LAK on r2SCAN geometries gives an O atom (bonded to 2 In and 1 Zn; to 2 In and 2 Zn without the defect; 3.78 Å from the defect) at interstitial H (charge +1; as a hydroxyl; nearest metals Zn at 2.3 Å, Zn at 2.4 Å, Ga at 2.5 Å, In at 2.9 Å and In at 2.9 Å) in a-In–Ga–Zn–O with cation ratio In:Ga:Zn = 2:1:3 (remark: such values missed their lab check; a learned potential made the glass) a ¹⁷O NMR quadrupolar coupling parameter C_Q of 3.27 MHz.